[G₀W₀@r2SCAN] CdSb2O4 in P21/m: calculated G0W0 band gap = 3.80 eV
[G₀W₀@r2SCAN] PbMg2SnO6 in R-3: calculated G0W0 band gap = 3.65 eV